DFT results

BiPbGa [No. 107] | r2SCAN+rVV10 | D_calc 10.06 g/cm3 | signed distance to the hull of all other phases (positive above) 134 meV/atom | atomization energy per atom 2.76 eV/atom | D(E_F) 0.44 per eV per atom
BiRhMg [No. 62] | r2SCAN+rVV10 | D_calc 8.95 g/cm3 | atomization energy per atom 3.63 eV/atom | D(E_F) 0.52 per eV per atom
CdMg₂Te₃ [No. 9] | r²SCAN | D_calc 4.39 g/cm3 | signed distance to the hull of all other phases (positive above) 2 meV/atom | atomization energy per atom 2.78 eV/atom
AuAg₂Hf₂ [No. 63] | r²SCAN | D_calc 13.67 g/cm3 | signed distance to the hull of all other phases (positive above) 111 meV/atom | atomization energy per atom 4.55 eV/atom | D(E_F) 0.31 per eV per atom
Na₂H₄Te₂O₇ [No. 2] | r2SCAN+rVV10 | D_calc 3.72 g/cm3 | signed distance to the hull of all other phases (positive above) -7 meV/atom | atomization energy per atom 3.76 eV/atom
K2N2Cl [C2/m] | vdW-DF3-opt2 | D_calc 2.05 g/cm3 | signed distance to the hull of all other phases (positive above) 30 meV/atom | D(E_F) 0.47 per eV per atom
Al₁₀ZnO₁₆ [No. 160] | HSE06 | D_calc 3.93 g/cm3 | signed distance to the hull of all other phases (positive above) 27 meV/atom
zinc manganite (ZnMn₂O₄) [No. 141] | r²SCAN | D_calc 5.28 g/cm3 | signed distance to the hull of all other phases (positive above) -14 meV/atom | atomization energy per atom 4.75 eV/atom [expt.: density = 5.18 g/cm³ (hetaerolite, tetragonal, specific gravity of mineral)]
CeMgP₂O₈ [No. 119] | r2SCAN+rVV10 | D_calc 4.28 g/cm3 | signed distance to the hull of all other phases (positive above) -5 meV/atom | atomization energy per atom 5.96 eV/atom
AgSbS₁₆F₆ [No. 15] | r2SCAN+rVV10 | D_calc 2.80 g/cm3 | signed distance to the hull of all other phases (positive above) -16 meV/atom | atomization energy per atom 3.29 eV/atom
BeInGaSe4 [I-4] | r2SCAN+rVV10 | D_calc 5.11 g/cm3 | signed distance to the hull of all other phases (positive above) 0 meV/atom | atomization energy per atom 3.68 eV/atom
NiV₂ [No. 136] | r²SCAN | D_calc 7.29 g/cm3 | signed distance to the hull of all other phases (positive above) 2 meV/atom | atomization energy per atom 4.85 eV/atom | D(E_F) 1.03 per eV per atom
SnRh₄Sb₁₂ [No. 204] | r²SCAN | D_calc 8.03 g/cm3 | signed distance to the hull of all other phases (positive above) 76 meV/atom | atomization energy per atom 3.59 eV/atom | D(E_F) 0.32 per eV per atom
CuAsO4 [C2/c] | r²SCAN | D_calc 4.15 g/cm3 | signed distance to the hull of all other phases (positive above) 58 meV/atom | atomization energy per atom 3.98 eV/atom
GaMnGe [No. 129] | r²SCAN | D_calc 6.73 g/cm3 | signed distance to the hull of all other phases (positive above) 38 meV/atom | atomization energy per atom 3.43 eV/atom | D(E_F) 0.43 per eV per atom
Gd₂OSe₂ [No. 62] | r²SCAN | D_calc 7.14 g/cm3 | signed distance to the hull of all other phases (positive above) 0 meV/atom | atomization energy per atom 5.93 eV/atom
Zr₃HfO₈ [No. 121] | r²SCAN | D_calc 7.14 g/cm3 | signed distance to the hull of all other phases (positive above) 32 meV/atom | atomization energy per atom 7.57 eV/atom
Cd3BeS4 [Pmn21] | r²SCAN | D_calc 4.46 g/cm3 | signed distance to the hull of all other phases (positive above) 23 meV/atom | atomization energy per atom 3.24 eV/atom
ZnCu₂SiTe₂S₂ [No. 1] | r²SCAN | D_calc 5.12 g/cm3 | signed distance to the hull of all other phases (positive above) 51 meV/atom | atomization energy per atom 3.46 eV/atom
AlZnON [No. 26] | r²SCAN | D_calc 4.58 g/cm3 | signed distance to the hull of all other phases (positive above) 59 meV/atom | atomization energy per atom 4.81 eV/atom
BaMn₂O₉As₂ [No. 5] | r2SCAN+U | D_calc 4.41 g/cm3 | signed distance to the hull of all other phases (positive above) 30 meV/atom
Nb₃ScO₉ [No. 11] | r²SCAN | D_calc 5.10 g/cm3 | signed distance to the hull of all other phases (positive above) 51 meV/atom | atomization energy per atom 6.82 eV/atom
ZnCd₄Te₅ [No. 160] | r²SCAN | D_calc 5.64 g/cm3 | signed distance to the hull of all other phases (positive above) 14 meV/atom | atomization energy per atom 2.26 eV/atom
PbIn3O6 [R-3] | r²SCAN | D_calc 7.69 g/cm3 | signed distance to the hull of all other phases (positive above) 118 meV/atom | atomization energy per atom 4.25 eV/atom
ZnCu₃Sc₃ [No. 63] | r²SCAN | D_calc 5.42 g/cm3 | signed distance to the hull of all other phases (positive above) 49 meV/atom | atomization energy per atom 3.85 eV/atom | D(E_F) 0.77 per eV per atom
W₅Li₇O₁₆ [No. 8] | r²SCAN | D_calc 7.16 g/cm3 | signed distance to the hull of all other phases (positive above) 65 meV/atom | atomization energy per atom 5.72 eV/atom | D(E_F) 0.02 per eV per atom
Ga₂NiSc [No. 63] | r²SCAN | D_calc 6.60 g/cm3 | signed distance to the hull of all other phases (positive above) -44 meV/atom | atomization energy per atom 4.28 eV/atom | D(E_F) 0.36 per eV per atom
Sn₂Rb₂O₃ [No. 62] | r2SCAN+rVV10 | D_calc 4.43 g/cm3 | signed distance to the hull of all other phases (positive above) 15 meV/atom | atomization energy per atom 4.05 eV/atom
LiMn3O6 [C2/m] | r²SCAN | D_calc 4.18 g/cm3 | signed distance to the hull of all other phases (positive above) 52 meV/atom | atomization energy per atom 4.90 eV/atom
ZnCo₄Hf₃ [No. 166] | r²SCAN | D_calc 11.87 g/cm3 | signed distance to the hull of all other phases (positive above) 6 meV/atom | atomization energy per atom 5.26 eV/atom | D(E_F) 0.33 per eV per atom
Sn₂Te₃ [No. 166] | HSE06+D3 | D_calc 7.00 g/cm3 | signed distance to the hull of all other phases (positive above) 5 meV/atom
β-gallium(III) oxide [No. 12] | r²SCAN | D_calc 5.93 g/cm3 | atomization energy per atom 4.93 eV/atom [expt.: density = 5.94 g/cm³ (β), cohesive energy = 4.94 eV per atom (heats of formation)]